{"compound": "Zn3SeS2", "space_group": "Cc, No. 9", "system": "selenium vacancy (VSe)", "method": "the study of a defect in DD-RSH-CAM (with r2SCAN's lattice and size correction)", "DD-RSH-CAM donor transition level below the conduction band minimum [eV]": 1.77, "defect acceptor ionization energy E_A − E_V from DD-RSH-CAM [eV]": 3.26, "DD-RSH-CAM depth of the defect's deepest level from the nearer band edge [eV]": 1.77}
{"compound": "LaC2IO6 (010)", "space_group": "C2/c, No. 15", "method": "r2SCAN+rVV10", "γ_surf [J/m^2]": 0.7}
{"compound": "AgZn2InTe4", "space_group": "I-42m", "method": "HSE06 with spin-orbit coupling where it matters, at 300 K", "HSE06 hole DOS mass [m_0]": 0.39}
{"compound": "SnTi3O8", "space_group": "Immm, No. 71", "method": "HSE06", "computed E_g [eV]": 3.4}
{"compound": "SbAs2TeSe2 (0001)", "space_group": "P-3m1, No. 164", "method": "r2SCAN+D4", "γ_surf [J/m^2]": 0.1}
{"compound": "ZnMg2S3", "space_group": "Cmc21, No. 36", "system": "ion: Mn2+, site: Zn", "method": "r2SCAN+U, scaled to measurement", "r²SCAN+U emission energy E_em of Mn²⁺ [eV]": 2.29}
{"compound": "HfSr2O4", "space_group": "P42/ncm, No. 138", "method": "HSE06", "computed E_g^dir [eV]": 5.48, "computed E_g^SOC [eV]": 5.40, "volumetric mass density [g/cc]": 6.51, "signed distance to the hull of all other phases (positive above) [meV per atom]": 8}
{"compound": "Sn2InMg5Na2", "space_group": "I4/mmm, No. 139", "method": "r2SCAN", "formation energy from the elements [eV atom⁻¹]": -0.2}